Calculated properties

[r2SCAN] SbSiAs4Te3 in P-3: net moment = 0.0 μB/atom
[r2SCAN] Ca2WTeO8 in Pnc2: bulk modulus = 96 GPa
[r2SCAN] Ge1 Pt5 Sb1 in P4/mmm: energy of formation = -0.3 eV/atom
[HSE06] C1 Ge11 Li1 Mn11 O36 in P1 (remark: the magnetic order is undecided): largest atomic moment = 4.22 μB, magnetisation = 0.22 T, lead of parallel spins over the best other order = -8 meV per magnetic atom
[r2SCANh] Ge3 Mn1 O24 P6 Sr2 in P1̄: volume = 12 Å³/atom
[PBEsol] Ba1 Be13 in Fm3̄c: volume = 10 Å³/atom
[r2SCAN+rVV10] La12CoNi9Ir2Al12 in P31m: energy of formation = -0.5 eV/atom
[r2SCAN+rVV10] Ag1 Mg2 Rh1 Sb2 in P2₁/m: shear modulus = 18 GPa, Young's modulus = 51 GPa